Calculated properties

- monoclinic hafnium oxide (space group P2$_{1}$/c), Ti dopant on a Hf site adjacent to a vacancy on the O sublattice, charge state -2, S = 1, O site with 4 Hf neighbors at 2.20 Å on average, approximate C1 symmetry: HSE06 integrated spin density summed over all Hf sites 0.12 electrons, integrated spin density summed over all O sites 0.27 electrons, integrated spin density summed over all Ti sites 1.61 electrons